| formula | symmetry | theory | remark | result |
|---|---|---|---|---|
| ordered Mg0.5Zn0.5Mn | P3m1 | DFT (r2SCAN) | - | calculated density 5.17 g cm⁻³; decomposition energy (negative if stable) 62 meV/atom; cohesive energy Ec 2.43 eV per atom; Fermi-level density of states 0.47 per eV per atom |
| TaNi4CuZn3Ga | R3m | DFT (r2SCAN) | - | modulus of rigidity 35.7 GPa; elastic modulus (E) 100 GPa |
| Cu2ZnGe2 | P-3m1 | DFT (r2SCAN) | - | heat of formation 0.08 eV per atom |
| Ca2TiVN4 | R-3m | DFT (r2SCAN) | the magnetic order is undecided | site magnetic moment (max.) 0.88 μB; magnetisation μ0M 0.00 T; Fermi-level spin polarization magnitude 0.00 %; E(lowest non-FM order) − E(FM) -2 meV per magnetic atom |